Calculated properties

formula  space group  functional  theoretical band gap [eV]
CaSb$_2$O$_4$  C2/m, no. 12  HSE  3.16